Relaxed structures from a DFT study of interstitial Na at the threading edge (a-type) dislocation in SiC (P63mc)

They can include metastable forms and reference structures, such as a clean host or a free molecule. Learned potentials proposed many of the starting structures, and made any amorphous part.

The defect in the dipole's cell (C240NaSi240, charge +3, net moment 2 μB), relaxed in r2SCAN:
481
Lattice="13.9724 -16.1839 0.0157 16.7774 16.1839 -0.0009 0 0 10.0766" pbc="T T T"
Si 3.019 -3.277 0.003
Si 4.822 -0.77 0.047
Si 4.061 2.123 0.009
Si 7.636 2.114 0.02
Si 10.829 2.254 0.003
Si 9.005 4.926 0.003
Si 21.19 5.184 0.007
Si 7.108 -0.804 0.07
Si 19.125 -0.248 0.066
C 5.967 -3.489 1.847
C 14.867 -13.964 1.9
C 10.44 -11.259 1.888
C 13.508 -11.275 1.897
C 16.638 -11.302 1.908
C 9.002 -8.612 1.882
C 12.043 -8.611 1.892
C 15.121 -8.584 1.901
C 18.239 -8.551 1.907
C 21.337 -8.526 1.91
C 7.487 -6.031 1.875
C 10.503 -5.976 1.887
C 13.527 -5.905 1.896
C 16.616 -5.836 1.9
C 22.913 -5.756 1.902
C 19.768 -5.719 1.905
C 8.902 -3.382 1.883
C 3.046 -3.271 1.887
C 11.835 -3.227 1.896
C 14.866 -3.16 1.9
C 24.654 -3.077 1.907
C 18.001 -3.037 1.908
C 21.431 -2.916 1.883
C 4.74 -0.659 1.916
C 7.28 -0.743 1.913
C 1.902 -0.486 1.867
C 9.952 -0.53 1.873
C 12.898 -0.447 1.885
C 15.884 -0.376 1.887
C 26.601 -0.41 1.89
C 29.646 -0.442 1.893
C 23.567 -0.303 1.86
C 18.829 -0.108 1.868
C 4.119 2.109 1.899
C 7.493 2.067 1.906
C 10.754 2.22 1.896
C 28.54 2.249 1.89
C 13.85 2.306 1.887
C 25.517 2.3 1.879
C 16.82 2.414 1.878
C 22.601 2.448 1.85
C 19.705 2.577 1.854
C 5.822 4.831 1.895
C 8.973 4.897 1.903
C 12.094 4.981 1.894
C 15.147 5.043 1.887
C 24.2 5.004 1.875
C 18.15 5.105 1.879
C 21.184 5.113 1.881
C 22.729 7.627 1.877
C 10.474 7.678 1.894
C 13.567 7.701 1.889
C 16.617 7.714 1.885
C 19.658 7.678 1.88
C 21.21 10.199 1.874
C 18.192 10.323 1.883
C 12.072 10.386 1.888
C 15.154 10.375 1.886
C 16.845 13.029 1.886
C 13.795 13.062 1.887
Si 13.241 -14.856 2.527
Si 11.938 -12.162 2.525
Si 15.031 -12.178 2.525
Si 10.509 -9.5 2.524
Si 13.573 -9.495 2.527
Si 16.675 -9.485 2.528
Si 19.792 -9.495 2.528
Si 9.003 -6.879 2.524
Si 5.952 -6.842 2.523
Si 12.031 -6.847 2.526
Si 15.092 -6.786 2.526
Si 18.21 -6.707 2.528
Si 21.337 -6.676 2.532
Si 4.458 -4.274 2.519
Si 7.457 -4.327 2.52
Si 10.417 -4.233 2.525
Si 13.397 -4.127 2.526
Si 16.492 -4.036 2.527
Si 23.021 -3.96 2.541
Si 26.179 -4.017 2.535
Si 19.716 -3.883 2.524
Si 5.992 -1.823 2.537
Si 8.698 -1.669 2.542
Si 3.233 -1.527 2.543
Si 11.519 -1.456 2.525
Si 14.485 -1.38 2.513
Si 28.064 -1.351 2.53
Si 25.03 -1.308 2.532
Si 17.521 -1.228 2.46
Si 5.715 1.02 2.477
Si 9.256 1.203 2.509
Si 2.395 1.269 2.508
Si 12.404 1.333 2.516
Si 15.428 1.412 2.511
Si 26.963 1.361 2.525
Si 18.348 1.546 2.487
Si 23.976 1.454 2.527
Si 4.216 3.93 2.504
Si 7.416 3.912 2.504
Si 10.583 4.03 2.514
Si 13.667 4.101 2.518
Si 25.668 4.068 2.52
Si 16.682 4.175 2.515
Si 22.663 4.211 2.522
Si 19.671 4.291 2.525
Si 8.932 6.733 2.518
Si 24.238 6.745 2.521
Si 12.038 6.784 2.52
Si 15.101 6.816 2.521
Si 18.131 6.841 2.522
Si 21.187 6.832 2.524
Si 19.674 9.401 2.522
Si 10.5 9.491 2.519
Si 13.603 9.483 2.519
Si 16.653 9.467 2.521
Si 15.285 12.142 2.52
Si 18.287 12.069 2.523
Si 17.109 14.796 2.518
Si 22.218 -1.325 2.586
Si 21.109 1.769 2.594
Na 19.887 -1.325 3.559
C 5.961 -1.875 4.333
C 13.285 -14.865 4.426
C 11.957 -12.171 4.42
C 15.05 -12.184 4.424
C 10.514 -9.509 4.415
C 13.581 -9.5 4.422
C 16.684 -9.486 4.429
C 19.796 -9.509 4.436
C 9.004 -6.886 4.406
C 12.029 -6.855 4.416
C 5.949 -6.848 4.402
C 15.09 -6.79 4.426
C 18.22 -6.699 4.434
C 21.335 -6.672 4.438
C 4.454 -4.292 4.388
C 7.456 -4.341 4.392
C 10.408 -4.248 4.405
C 13.376 -4.137 4.419
C 16.474 -4.043 4.431
C 26.197 -4.02 4.434
C 19.741 -3.793 4.435
C 8.73 -1.704 4.401
C 3.259 -1.533 4.404
C 11.489 -1.469 4.412
C 14.448 -1.403 4.409
C 28.108 -1.361 4.422
C 17.536 -1.303 4.388
C 22.101 -1.279 4.362
C 25.053 -1.309 4.42
C 5.674 1.057 4.42
C 9.239 1.182 4.424
C 2.43 1.261 4.418
C 12.358 1.315 4.422
C 27.003 1.346 4.418
C 15.378 1.397 4.417
C 24.006 1.419 4.407
C 18.277 1.58 4.415
C 21.141 1.685 4.372
C 4.222 3.93 4.413
C 7.41 3.878 4.417
C 10.57 4.015 4.418
C 13.65 4.084 4.417
C 25.678 4.054 4.413
C 16.664 4.17 4.413
C 19.666 4.247 4.404
C 22.673 4.191 4.399
C 8.925 6.719 4.421
C 24.24 6.74 4.405
C 12.033 6.772 4.419
C 15.098 6.806 4.414
C 18.131 6.824 4.406
C 21.182 6.817 4.401
C 19.673 9.39 4.399
C 10.5 9.484 4.422
C 13.61 9.476 4.416
C 16.661 9.457 4.408
C 15.31 12.132 4.41
C 18.306 12.06 4.4
C 17.152 14.786 4.409
C 23.021 -3.96 4.451
Si 14.895 -13.966 5.049
Si 10.457 -11.265 5.045
Si 13.523 -11.281 5.045
Si 16.643 -11.309 5.043
Si 9.006 -8.617 5.044
Si 12.046 -8.62 5.045
Si 15.121 -8.594 5.046
Si 18.239 -8.567 5.048
Si 7.483 -6.048 5.045
Si 10.496 -5.992 5.046
Si 13.515 -5.921 5.046
Si 16.603 -5.855 5.049
Si 3.062 -3.292 5.038
Si 11.807 -3.248 5.045
Si 14.828 -3.18 5.047
Si 4.799 -0.69 5.007
Si 12.847 -0.459 5.05
Si 26.66 -0.42 5.049
Si 23.601 -0.329 5.038
Si 7.491 2.032 5.044
Si 4.114 2.121 5.029
Si 10.729 2.22 5.043
Si 28.578 2.243 5.048
Si 13.803 2.304 5.048
Si 25.556 2.291 5.047
Si 22.638 2.451 5.049
Si 5.821 4.815 5.034
Si 8.964 4.875 5.031
Si 12.082 4.972 5.038
Si 15.13 5.043 5.044
Si 24.215 5.008 5.044
Si 18.146 5.097 5.049
Si 21.183 5.099 5.038
Si 22.725 7.619 5.042
Si 10.476 7.662 5.038
Si 13.568 7.695 5.04
Si 16.619 7.707 5.042
Si 19.658 7.671 5.041
Si 21.206 10.185 5.042
Si 18.2 10.313 5.038
Si 12.089 10.377 5.04
Si 15.169 10.366 5.039
Si 16.875 13.018 5.037
Si 13.836 13.055 5.036
Si 21.335 -8.546 5.051
Si 22.928 -5.783 5.06
Si 19.767 -5.735 5.051
Si 5.959 -3.537 5.055
Si 8.89 -3.433 5.054
Si 17.959 -3.077 5.064
Si 24.701 -3.081 5.053
Si 21.5 -2.966 5.093
Si 7.257 -0.996 5.104
Si 9.933 -0.552 5.063
Si 1.938 -0.499 5.056
Si 29.695 -0.451 5.053
Si 15.768 -0.355 5.058
Si 16.756 2.439 5.063
Si 19.707 2.527 5.074
Si 18.39 -0.006 5.248
C 14.883 -13.964 6.942
C 10.449 -11.251 6.929
C 13.514 -11.27 6.934
C 16.636 -11.3 6.938
C 9.009 -8.589 6.923
C 12.045 -8.599 6.931
C 15.12 -8.582 6.938
C 18.238 -8.565 6.946
C 21.336 -8.537 6.948
C 7.488 -6.008 6.917
C 10.496 -5.953 6.925
C 13.521 -5.896 6.934
C 16.613 -5.841 6.944
C 19.757 -5.726 6.947
C 5.958 -3.504 6.909
C 8.87 -3.355 6.914
C 3.051 -3.284 6.904
C 11.807 -3.219 6.926
C 14.849 -3.157 6.934
C 17.993 -3.063 6.948
C 24.627 -3.063 6.945
C 5.137 -0.783 6.875
C 6.767 -0.806 6.894
C 2.058 -0.508 6.936
C 9.785 -0.546 6.937
C 12.838 -0.46 6.932
C 29.708 -0.451 6.94
C 15.869 -0.394 6.932
C 26.634 -0.419 6.936
C 18.898 -0.301 6.939
C 23.582 -0.336 6.912
C 4.117 2.121 6.928
C 7.577 2.1 6.937
C 10.777 2.238 6.937
C 28.561 2.248 6.935
C 13.853 2.307 6.936
C 25.534 2.3 6.928
C 16.841 2.384 6.941
C 22.632 2.529 6.901
C 19.734 2.568 6.92
C 5.832 4.808 6.935
C 8.99 4.911 6.926
C 12.102 4.993 6.93
C 15.156 5.042 6.93
C 24.212 5.042 6.92
C 18.158 5.114 6.922
C 21.185 5.16 6.903
C 10.473 7.689 6.932
C 13.571 7.709 6.929
C 16.62 7.723 6.923
C 19.654 7.701 6.915
C 22.729 7.658 6.916
C 21.204 10.214 6.914
C 18.193 10.332 6.917
C 12.068 10.399 6.931
C 15.16 10.383 6.925
C 16.866 13.031 6.919
C 13.804 13.066 6.923
C 22.893 -5.732 6.956
C 21.333 -2.863 6.968
Si 4.584 -2.496 7.543
Si 22.336 0.827 7.535
Si 16.531 -13.102 7.571
Si 13.373 -13.046 7.568
Si 11.999 -10.37 7.565
Si 15.088 -10.385 7.566
Si 18.231 -10.422 7.568
Si 8.972 -10.323 7.564
Si 7.494 -7.724 7.563
Si 10.525 -7.711 7.564
Si 13.569 -7.691 7.565
Si 16.662 -7.667 7.567
Si 19.779 -7.606 7.567
Si 5.962 -5.191 7.564
Si 8.964 -5.105 7.567
Si 11.965 -5.008 7.563
Si 15.018 -4.964 7.565
Si 18.13 -4.887 7.567
Si 24.509 -4.865 7.568
Si 21.324 -4.778 7.573
Si 7.344 -2.55 7.565
Si 10.239 -2.329 7.562
Si 13.24 -2.252 7.563
Si 16.31 -2.194 7.569
Si 26.288 -2.19 7.567
Si 19.503 -2.076 7.569
Si 23.113 -2.079 7.567
Si 3.765 0.348 7.563
Si 8.077 0.349 7.58
Si 0.583 0.45 7.558
Si 11.205 0.463 7.567
Si 14.241 0.535 7.572
Si 25.195 0.54 7.561
Si 28.241 0.482 7.569
Si 17.215 0.641 7.619
Si 20.107 0.891 7.566
Si 5.838 2.94 7.57
Si 9.113 3.105 7.56
Si 12.256 3.207 7.565
Si 27.092 3.172 7.565
Si 15.291 3.278 7.575
Si 24.141 3.314 7.56
Si 18.242 3.394 7.573
Si 21.199 3.472 7.555
Si 7.387 5.784 7.556
Si 10.516 5.87 7.558
Si 13.607 5.927 7.562
Si 22.722 5.947 7.562
Si 16.64 5.978 7.564
Si 19.663 5.99 7.563
Si 21.196 8.502 7.561
Si 8.911 8.598 7.558
Si 12.028 8.601 7.558
Si 15.105 8.614 7.559
Si 18.15 8.59 7.559
Si 19.737 11.153 7.557
Si 13.652 11.286 7.556
Si 16.718 11.261 7.556
Si 18.438 13.902 7.554
Si 15.404 13.961 7.553
C 8.959 -10.32 9.446
C 7.496 -7.708 9.442
C 5.967 -5.158 9.435
C 8.981 -5.083 9.45
C 4.532 -2.479 9.427
C 7.403 -2.508 9.43
C 3.584 0.378 9.432
C 8.277 0.389 9.434
C 0.488 0.462 9.442
C 11.318 0.484 9.449
C 22.046 0.837 9.43
C 20.401 0.879 9.446
C 24.104 3.312 9.432
C 18.285 3.386 9.436
C 21.201 3.515 9.421
C 16.654 5.977 9.448
C 19.666 6.002 9.441
C 22.724 5.961 9.438
C 21.201 8.514 9.441
C 18.147 8.596 9.446
C 19.726 11.162 9.446
C 16.701 11.272 9.45
C 18.391 13.916 9.445
C 15.355 13.97 9.448
C 16.505 -13.093 9.474
C 13.336 -13.037 9.462
C 11.985 -10.362 9.457
C 15.079 -10.376 9.467
C 18.232 -10.418 9.475
C 10.526 -7.701 9.452
C 13.571 -7.677 9.462
C 16.667 -7.654 9.469
C 19.779 -7.587 9.474
C 22.882 -7.574 9.476
C 11.981 -4.986 9.458
C 15.038 -4.944 9.463
C 18.147 -4.864 9.47
C 24.491 -4.855 9.47
C 21.322 -4.765 9.476
C 10.29 -2.3 9.452
C 13.295 -2.231 9.46
C 16.368 -2.169 9.467
C 26.234 -2.184 9.467
C 19.57 -2.052 9.488
C 23.054 -2.083 9.468
C 14.352 0.542 9.456
C 25.064 0.549 9.45
C 28.156 0.49 9.459
C 17.403 0.623 9.462
C 5.846 2.898 9.468
C 9.146 3.12 9.468
C 12.301 3.218 9.46
C 27.051 3.18 9.451
C 15.343 3.282 9.453
C 7.389 5.791 9.462
C 10.528 5.881 9.461
C 13.622 5.934 9.454
C 12.025 8.609 9.455
C 15.103 8.62 9.451
C 13.632 11.296 9.452
Si 14.833 -13.957 10.085
Si 13.494 -11.262 10.084
Si 16.618 -11.293 10.088
Si 10.431 -11.242 10.081
Si 9.002 -8.582 10.08
Si 12.04 -8.593 10.082
Si 15.115 -8.576 10.084
Si 18.235 -8.561 10.085
Si 21.337 -8.53 10.088
Si 7.489 -5.989 10.08
Si 10.504 -5.947 10.081
Si 13.529 -5.887 10.082
Si 16.619 -5.833 10.081
Si 19.756 -5.735 10.077
Si 22.898 -5.734 10.077
Si 5.959 -3.443 10.057
Si 8.903 -3.34 10.079
Si 11.842 -3.201 10.082
Si 14.882 -3.144 10.082
Si 24.607 -3.054 10.079
Si 18.027 -3.045 10.08
Si 21.342 -2.902 10.055
Si 1.931 -0.494 10.057
Si 9.918 -0.517 10.064
Si 12.922 -0.441 10.075
Si 15.969 -0.375 10.077
Si 26.542 -0.404 10.077
Si 29.628 -0.44 10.083
Si 23.393 -0.291 10.057
Si 13.906 2.322 10.078
Si 25.486 2.313 10.074
Si 28.513 2.257 10.082
Si 16.904 2.397 10.079
Si 22.574 2.519 10.052
Si 19.809 2.565 10.062
Si 5.831 4.812 10.072
Si 12.121 5.007 10.079
Si 24.195 5.043 10.074
Si 15.176 5.056 10.079
Si 18.181 5.122 10.079
Si 10.481 7.696 10.074
Si 13.575 7.718 10.076
Si 16.624 7.73 10.079
Si 19.658 7.717 10.08
Si 22.733 7.67 10.078
Si 21.208 10.234 10.078
Si 18.183 10.338 10.078
Si 12.063 10.406 10.071
Si 15.149 10.391 10.075
Si 16.83 13.042 10.075
Si 13.773 13.076 10.073

The defect in the dipole's cell (C240NaSi240, charge +3), relaxed in r2SCAN:
481
Lattice="13.9724 -16.1839 0.0157 16.7774 16.1839 -0.0009 0 0 10.0766" pbc="T T T"
Si 3.013 -3.261 0.004
Si 11.859 -3.206 0.009
Si 14.898 -3.151 0.008
Si 9.956 -0.531 0.007
Si 12.961 -0.449 0.01
Si 16.01 -0.385 0.02
Si 7.629 2.07 0.015
Si 10.841 2.24 0.006
Si 13.921 2.316 0.01
Si 16.914 2.398 0.01
Si 19.809 2.588 0.022
Si 8.997 4.903 0.003
Si 12.121 4.999 0.004
Si 15.176 5.058 0.007
Si 18.177 5.135 0.011
Si 21.183 5.203 0.018
Si 16.617 7.74 0.004
Si 19.65 7.733 0.007
Si 4.821 -0.752 0.059
Si 19.154 -0.262 0.082
C 5.972 -3.463 1.842
C 7.389 -1.005 1.788
C 14.823 -13.954 1.896
C 10.424 -11.252 1.886
C 13.489 -11.271 1.894
C 16.612 -11.293 1.906
C 8.996 -8.598 1.881
C 12.038 -8.61 1.89
C 15.113 -8.583 1.899
C 18.234 -8.566 1.904
C 21.33 -8.546 1.905
C 7.485 -6.014 1.872
C 10.514 -5.981 1.882
C 13.534 -5.906 1.895
C 16.622 -5.847 1.898
C 22.902 -5.765 1.889
C 19.766 -5.727 1.902
C 8.937 -3.414 1.87
C 3.043 -3.236 1.887
C 11.864 -3.227 1.898
C 14.894 -3.166 1.902
C 18.022 -3.059 1.907
C 24.627 -3.082 1.891
C 21.395 -2.951 1.857
C 4.732 -0.616 1.93
C 1.857 -0.479 1.871
C 10.054 -0.539 1.898
C 12.979 -0.455 1.894
C 15.979 -0.388 1.907
C 26.543 -0.411 1.885
C 29.602 -0.439 1.891
C 23.463 -0.308 1.872
C 18.93 -0.14 1.905
C 7.467 1.954 1.905
C 4.034 2.147 1.891
C 10.771 2.212 1.897
C 13.872 2.302 1.893
C 25.492 2.304 1.874
C 28.509 2.253 1.886
C 16.842 2.405 1.882
C 22.591 2.482 1.872
C 19.717 2.587 1.884
C 5.81 4.801 1.894
C 8.957 4.855 1.903
C 12.094 4.972 1.897
C 15.151 5.043 1.891
C 24.192 5.025 1.878
C 18.149 5.117 1.888
C 21.177 5.133 1.891
C 22.722 7.647 1.879
C 10.463 7.659 1.89
C 13.561 7.699 1.889
C 16.612 7.726 1.887
C 19.652 7.698 1.883
C 21.207 10.225 1.872
C 18.186 10.343 1.883
C 12.058 10.381 1.882
C 15.142 10.381 1.884
C 16.828 13.039 1.883
C 13.773 13.063 1.881
Si 13.203 -14.854 2.524
Si 11.917 -12.158 2.522
Si 15.005 -12.173 2.524
Si 10.499 -9.493 2.523
Si 13.563 -9.493 2.525
Si 16.662 -9.482 2.526
Si 19.787 -9.513 2.525
Si 9.003 -6.866 2.521
Si 5.948 -6.82 2.521
Si 12.037 -6.849 2.523
Si 15.094 -6.788 2.525
Si 18.215 -6.717 2.522
Si 21.329 -6.687 2.521
Si 7.464 -4.304 2.512
Si 4.454 -4.243 2.513
Si 10.45 -4.244 2.52
Si 13.419 -4.126 2.526
Si 16.51 -4.046 2.527
Si 22.994 -3.952 2.508
Si 26.156 -4.016 2.523
Si 19.722 -3.859 2.52
Si 5.98 -1.766 2.518
Si 8.823 -1.7 2.524
Si 3.219 -1.472 2.537
Si 11.591 -1.444 2.529
Si 14.558 -1.383 2.52
Si 17.65 -1.275 2.514
Si 24.946 -1.312 2.514
Si 28.02 -1.347 2.522
Si 21.896 -1.233 2.516
Si 5.511 1.098 2.51
Si 9.309 1.167 2.523
Si 2.33 1.276 2.51
Si 12.434 1.318 2.521
Si 15.458 1.397 2.52
Si 26.931 1.361 2.519
Si 18.375 1.542 2.508
Si 23.947 1.454 2.52
Si 4.177 3.949 2.507
Si 7.398 3.86 2.512
Si 10.586 4.015 2.516
Si 13.674 4.096 2.522
Si 25.651 4.076 2.519
Si 16.688 4.175 2.522
Si 22.66 4.238 2.538
Si 19.668 4.307 2.545
Si 8.919 6.709 2.516
Si 12.034 6.776 2.519
Si 15.1 6.819 2.523
Si 24.232 6.764 2.523
Si 18.127 6.856 2.527
Si 21.181 6.853 2.529
Si 19.669 9.424 2.522
Si 10.486 9.482 2.508
Si 13.594 9.483 2.515
Si 16.647 9.482 2.521
Si 15.269 12.15 2.515
Si 18.281 12.094 2.521
Si 17.076 14.81 2.513
Si 21.122 1.813 2.667
C 5.975 -1.835 4.324
C 22.176 -1.424 4.276
C 13.258 -14.861 4.422
C 11.94 -12.167 4.417
C 15.03 -12.18 4.423
C 10.506 -9.501 4.413
C 13.573 -9.499 4.42
C 16.672 -9.488 4.427
C 19.789 -9.526 4.433
C 9.004 -6.874 4.403
C 12.034 -6.855 4.414
C 5.945 -6.83 4.4
C 15.092 -6.793 4.424
C 18.218 -6.72 4.429
C 21.331 -6.696 4.43
C 4.451 -4.268 4.381
C 7.461 -4.326 4.386
C 10.433 -4.252 4.4
C 13.397 -4.139 4.42
C 16.496 -4.052 4.431
C 23.015 -3.98 4.421
C 26.182 -4.026 4.424
C 19.74 -3.841 4.427
C 8.778 -1.718 4.394
C 3.257 -1.506 4.408
C 11.53 -1.474 4.418
C 14.483 -1.41 4.415
C 28.087 -1.36 4.415
C 17.562 -1.333 4.401
C 25.046 -1.327 4.403
C 5.594 1.094 4.428
C 9.252 1.166 4.431
C 2.393 1.273 4.417
C 12.372 1.307 4.427
C 26.982 1.349 4.412
C 15.39 1.392 4.426
C 23.993 1.426 4.401
C 18.28 1.591 4.418
C 21.136 1.633 4.421
C 4.195 3.938 4.415
C 7.398 3.854 4.419
C 10.571 4.002 4.42
C 13.653 4.081 4.422
C 25.664 4.062 4.412
C 16.666 4.174 4.42
C 22.671 4.208 4.413
C 19.659 4.263 4.421
C 8.919 6.698 4.418
C 12.03 6.764 4.418
C 15.095 6.809 4.416
C 18.125 6.84 4.41
C 21.177 6.835 4.405
C 24.235 6.757 4.407
C 19.669 9.409 4.399
C 10.493 9.47 4.414
C 13.602 9.475 4.412
C 16.654 9.47 4.407
C 15.297 12.138 4.406
C 18.3 12.078 4.399
C 17.133 14.795 4.408
Si 14.864 -13.962 5.048
Si 10.443 -11.258 5.043
Si 13.506 -11.278 5.043
Si 16.621 -11.304 5.043
Si 9.001 -8.604 5.043
Si 12.042 -8.618 5.043
Si 15.114 -8.594 5.044
Si 18.232 -8.579 5.045
Si 21.33 -8.564 5.046
Si 7.482 -6.034 5.039
Si 10.505 -5.993 5.043
Si 13.522 -5.922 5.045
Si 16.609 -5.863 5.046
Si 19.761 -5.761 5.039
Si 22.92 -5.805 5.046
Si 5.959 -3.516 5.037
Si 8.915 -3.446 5.044
Si 3.057 -3.267 5.033
Si 11.831 -3.252 5.045
Si 14.853 -3.187 5.048
Si 24.685 -3.094 5.04
Si 21.454 -3.049 5.031
Si 4.805 -0.67 5.009
Si 26.646 -0.417 5.038
Si 29.674 -0.448 5.049
Si 23.633 -0.331 5.001
Si 7.472 2.014 5.048
Si 4.069 2.137 5.04
Si 28.555 2.247 5.044
Si 25.539 2.3 5.043
Si 22.612 2.46 5.045
Si 5.806 4.803 5.034
Si 8.96 4.856 5.031
Si 12.082 4.965 5.04
Si 15.131 5.045 5.048
Si 24.205 5.025 5.046
Si 21.178 5.116 5.045
Si 10.47 7.648 5.033
Si 22.72 7.637 5.043
Si 13.563 7.694 5.039
Si 16.613 7.719 5.043
Si 19.652 7.689 5.043
Si 21.202 10.207 5.039
Si 18.194 10.331 5.037
Si 12.079 10.371 5.032
Si 15.159 10.372 5.036
Si 16.862 13.028 5.034
Si 13.819 13.055 5.028
Si 17.995 -3.088 5.054
Si 7.306 -1.078 5.13
Si 9.971 -0.566 5.065
Si 1.922 -0.493 5.055
Si 12.881 -0.467 5.057
Si 15.794 -0.36 5.069
Si 10.737 2.209 5.05
Si 13.813 2.3 5.054
Si 16.763 2.442 5.07
Si 19.725 2.536 5.07
Si 18.144 5.112 5.055
Si 18.423 -0.021 5.186
Na 20.99 -0.425 5.719
C 14.858 -13.961 6.94
C 13.499 -11.268 6.932
C 16.619 -11.302 6.937
C 10.436 -11.245 6.928
C 9.005 -8.578 6.922
C 12.04 -8.598 6.929
C 15.114 -8.584 6.936
C 18.232 -8.577 6.942
C 21.33 -8.553 6.944
C 7.487 -5.998 6.912
C 10.501 -5.952 6.922
C 13.524 -5.898 6.933
C 16.615 -5.85 6.942
C 19.751 -5.743 6.937
C 22.883 -5.74 6.941
C 5.953 -3.497 6.894
C 8.885 -3.361 6.904
C 3.048 -3.269 6.903
C 11.82 -3.222 6.928
C 14.861 -3.163 6.936
C 17.995 -3.073 6.945
C 24.608 -3.064 6.931
C 21.314 -2.857 6.928
C 5.144 -0.776 6.876
C 6.781 -0.81 6.891
C 9.808 -0.555 6.937
C 2.042 -0.501 6.937
C 12.862 -0.464 6.939
C 15.89 -0.398 6.942
C 26.602 -0.416 6.925
C 29.684 -0.447 6.936
C 18.917 -0.275 6.926
C 23.521 -0.324 6.888
C 4.091 2.125 6.935
C 7.574 2.085 6.939
C 10.784 2.228 6.944
C 13.861 2.303 6.943
C 25.514 2.309 6.926
C 28.538 2.251 6.931
C 19.727 2.6 6.931
C 22.623 2.558 6.909
C 5.823 4.794 6.934
C 8.985 4.894 6.927
C 12.101 4.987 6.932
C 15.155 5.045 6.934
C 18.15 5.132 6.93
C 24.205 5.06 6.923
C 21.178 5.183 6.911
C 10.466 7.678 6.928
C 13.564 7.708 6.928
C 16.612 7.735 6.925
C 19.646 7.718 6.917
C 22.723 7.674 6.917
C 21.198 10.229 6.911
C 18.186 10.346 6.916
C 12.056 10.396 6.924
C 15.149 10.39 6.922
C 16.854 13.039 6.916
C 13.787 13.069 6.917
C 16.847 2.388 6.951
Si 7.353 -2.571 7.548
Si 4.585 -2.484 7.543
Si 15.388 13.965 7.549
Si 16.505 -13.1 7.571
Si 13.351 -13.043 7.565
Si 11.988 -10.367 7.563
Si 15.074 -10.385 7.565
Si 18.22 -10.432 7.567
Si 8.965 -10.31 7.565
Si 7.49 -7.712 7.561
Si 10.524 -7.707 7.563
Si 13.565 -7.691 7.564
Si 16.658 -7.675 7.565
Si 19.774 -7.621 7.564
Si 5.959 -5.183 7.557
Si 8.969 -5.108 7.561
Si 11.971 -5.009 7.563
Si 15.023 -4.969 7.565
Si 18.13 -4.899 7.565
Si 24.495 -4.869 7.558
Si 21.311 -4.795 7.558
Si 10.253 -2.336 7.562
Si 13.255 -2.258 7.566
Si 16.318 -2.2 7.571
Si 26.269 -2.189 7.558
Si 19.476 -2.089 7.583
Si 23.097 -2.084 7.556
Si 3.755 0.349 7.564
Si 8.103 0.338 7.569
Si 0.563 0.453 7.557
Si 11.227 0.454 7.574
Si 14.265 0.53 7.583
Si 25.168 0.549 7.552
Si 28.217 0.486 7.565
Si 17.235 0.643 7.617
Si 22.338 0.888 7.595
Si 5.824 2.927 7.571
Si 9.112 3.09 7.563
Si 12.263 3.2 7.57
Si 27.074 3.179 7.563
Si 15.295 3.28 7.581
Si 24.132 3.336 7.565
Si 18.236 3.416 7.584
Si 21.192 3.501 7.567
Si 7.38 5.769 7.554
Si 10.511 5.858 7.557
Si 13.603 5.927 7.564
Si 16.633 5.99 7.569
Si 19.655 6.009 7.569
Si 22.715 5.966 7.566
Si 21.189 8.518 7.561
Si 8.902 8.585 7.552
Si 12.018 8.596 7.555
Si 15.095 8.621 7.559
Si 18.142 8.605 7.56
Si 19.731 11.169 7.555
Si 13.638 11.288 7.551
Si 16.707 11.27 7.554
Si 18.428 13.91 7.553
Si 20.065 0.96 7.654
C 8.95 -10.309 9.446
C 7.491 -7.698 9.441
C 10.524 -7.7 9.449
C 5.963 -5.151 9.43
C 8.987 -5.09 9.441
C 4.531 -2.464 9.432
C 7.412 -2.539 9.4
C 3.571 0.379 9.434
C 8.302 0.369 9.422
C 25.033 0.551 9.444
C 27.032 3.186 9.447
C 24.092 3.327 9.437
C 18.288 3.397 9.45
C 21.194 3.532 9.435
C 19.659 6.017 9.447
C 22.716 5.976 9.443
C 21.193 8.528 9.442
C 18.138 8.61 9.448
C 19.719 11.177 9.445
C 13.617 11.296 9.447
C 16.689 11.28 9.448
C 18.379 13.923 9.444
C 15.337 13.973 9.444
C 14.437 -15.719 9.457
C 16.476 -13.09 9.471
C 13.311 -13.034 9.458
C 11.972 -10.36 9.454
C 15.064 -10.376 9.465
C 18.223 -10.432 9.474
C 13.567 -7.678 9.46
C 16.664 -7.664 9.466
C 19.774 -7.602 9.47
C 22.874 -7.588 9.468
C 11.987 -4.989 9.457
C 15.044 -4.95 9.463
C 18.149 -4.874 9.466
C 24.478 -4.86 9.458
C 21.315 -4.78 9.456
C 10.303 -2.308 9.453
C 13.313 -2.237 9.462
C 16.385 -2.177 9.469
C 26.213 -2.184 9.457
C 19.573 -2.058 9.486
C 23.031 -2.083 9.454
C 11.346 0.474 9.455
C 14.386 0.537 9.466
C 28.128 0.492 9.455
C 17.436 0.62 9.473
C 20.406 0.899 9.493
C 22.039 0.861 9.461
C 5.831 2.88 9.471
C 9.141 3.095 9.475
C 12.309 3.21 9.464
C 15.351 3.283 9.459
C 7.382 5.771 9.461
C 10.52 5.865 9.462
C 13.619 5.932 9.457
C 16.649 5.987 9.453
C 12.014 8.603 9.452
C 15.093 8.625 9.451
Si 21.329 -2.926 10.042
Si 14.803 -13.955 10.083
Si 13.477 -11.261 10.082
Si 16.6 -11.293 10.085
Si 10.417 -11.236 10.08
Si 8.997 -8.572 10.08
Si 12.034 -8.592 10.081
Si 15.107 -8.577 10.082
Si 18.23 -8.573 10.083
Si 21.33 -8.546 10.083
Si 7.486 -5.98 10.076
Si 10.509 -5.949 10.078
Si 13.533 -5.889 10.082
Si 16.622 -5.842 10.08
Si 19.753 -5.749 10.078
Si 22.889 -5.747 10.067
Si 5.956 -3.439 10.053
Si 8.917 -3.352 10.07
Si 18.031 -3.058 10.084
Si 24.589 -3.057 10.068
Si 7.119 -0.834 10.076
Si 1.907 -0.49 10.063
Si 26.512 -0.404 10.072
Si 29.601 -0.437 10.082
Si 23.366 -0.291 10.072
Si 4.026 2.126 10.072
Si 25.467 2.319 10.072
Si 28.488 2.259 10.079
Si 22.566 2.546 10.08
Si 5.821 4.794 10.07
Si 24.186 5.059 10.079
Si 10.473 7.683 10.071
Si 13.568 7.717 10.076
Si 22.726 7.686 10.08
Si 21.201 10.248 10.075
Si 12.051 10.402 10.065
Si 15.138 10.397 10.073
Si 18.175 10.352 10.078
Si 16.816 13.05 10.074
Si 13.755 13.078 10.066
